{"compound": "trigonal Fe3Co4Ge2", "space_group": "P-3m1", "method": "DFT-r2SCAN", "transverse elastic wave velocity in the polycrystal [km/s]": 3.308, "θD from elastic constants [K]": 485.2}
{"compound": "orthorhombic SrYAl2", "space_group": "Amm2", "method": "DFT-PBEsol", "cell volume per atom [Å³ per atom]": 26.8}
{"compound": "tetragonal InAl2NAs2", "space_group": "I-4m2", "system": "(001) in-plane biaxial strain of +1%", "method": "DFT-r2SCAN", "unit-cell edge length a [Å]": 3.861, "lattice parameter c [Å]": 15.49, "ρ_calc [g/cm3]": 4.784, "average nearest-neighbour interatomic distance [Å]": 2.265, "minimum first-shell coordination distance d_min of In [Å]": 2.563, "largest In–ligand distance in the first coordination shell [Å]": 2.563}
{"compound": "monoclinic HfMnFe6Al4", "space_group": "C2/m", "method": "DFT-PBEsol", "remark": "doubtful", "average DOS within approximately ±0.4 eV of the Fermi level [states/eV per atom]": 1.193, "maximum atom-resolved spin moment [Bohr magnetons]": 2.168}
{"compound": "TaCo2As2", "space_group": "P-3m1", "method": "DFT-HSE06", "remark": "without LO-TO splitting", "highest Γ-point phonon frequency [cm-1]": 313}
{"compound": "L12 trinickel aluminide", "system": "(110) in-plane biaxial strain of +3.6%", "method": "SevenNet-l3i5 (machine-learned potential)", "remark": "without LO-TO splitting", "highest Γ-point phonon frequency [cm-1]": 322}
{"compound": "monoclinic TiSnS4", "space_group": "Cm", "method": "HSE06+D3(BJ)", "cell volume per atom [Å³ per atom]": 20.1}
{"compound": "orthorhombic Hf2SnTiO8", "space_group": "Cmm2", "method": "DFT-r2SCAN", "cell volume per atom [Å³ per atom]": 11.9}